First-principles data

| Crystal | Symmetry | Case | Functional | Remark | Result | measured |
|---|---|---|---|---|---|---|
| Y2Ga3Al3N8 | Pm | - | HSE06 | - | computed VBM–CBM gap 3.37 eV | - |
| YNbN2S | P-6m2 | under uniaxial strain of -0.5% in the [0001] direction | PBE0@PBE | - | computed min. direct gap 2.145 eV | - |
| Sn2GeSiO8 | C2 | +1.5% uniaxial strain along [100] | PBE+D3 | - | computed min. direct gap 2.744 eV | - |
| CoAgZn2 | P4/mmm | -0.5% biaxial strain in the (001) plane | PET-MAD-S 1.6 (machine-learned potential) | without LO-TO splitting | ω_max(Γ) 244 cm-1 | - |
| K2Li2AsBr | R3m | at 2 GPa | HSEsol | - | computed VBM–CBM gap 0.88 eV | - |
| NiAgPt2 | P4/mmm | at the lattice parameters of NiAgCu2 | rSCAN | - | net spin moment 0.29 μB/atom | - |
| SiGe | Pmna | - | PET-MAD-S 1.6 (machine-learned potential) | - | volume 21.4 Å3/atom | - |
| rhodochrosite (manganous carbonate) | - | FM spin arrangement | PBE | - | computed VBM–CBM gap 1.90 eV | - |
| Sn3GeSi2N8 | Imm2 | (010) plane strained biaxially by -2.4% | PET-OMAD-S (machine-learned potential) | - | volume 10.6 Å3/atom | - |
| InGaAlAs3 | P3m1 | - | MACE-MPA-0 (machine-learned potential) | - | lowest zone-center optical phonon frequency (negative if imaginary) 45.23 cm-1 | - |
| monoclinic caustic soda | - | under uniaxial strain of -3% in the [100] direction | PBE+D3(BJ) | - | average electronic part of the relative permittivity 2.336; orientationally averaged refractive index in the long-wavelength limit 1.528 | unstrained NaOH (orthorhombic, Cmcm): refractive index = 1.472 (at 589 nm, greatest principal value) |
| InBN2 | P3m1 | at the lattice parameters of GaBN2 | r2SCANh | - | computed VBM–CBM gap 2.72 eV | - |
| Li2PtP2O7 | Imma | - | PBE | - | enthalpy of formation -1.95 eV per atom | - |
| LiLa4CuO8 | Cmmm | - | r2SCAN | doubtful: it includes the strain energy of another functional's geometry | enthalpy of formation -2.99 eV per atom | - |
| HfZrNbN3 | Imm2 | under biaxial strain of +1.6% in the (001) plane, other dimensions fixed | r2SCAN | - | density of states within about 0.2 eV of the Fermi energy 0.332 states/eV per atom | - |
| ZnAlPS | R3m | on the lattice of ZnGaPS | PBEsol | - | lowest zone-center optical phonon frequency (negative if imaginary) 82.21 cm-1 | - |